| Formula | Symmetry | Method | Remark | Energy of formation [eV/atom] |
|---|---|---|---|---|
| hexagonal Hf2 S3 Ti1 | P-62c, no. 190 | SCAN | doubtful: it includes the strain energy of another functional's geometry | -1.67 |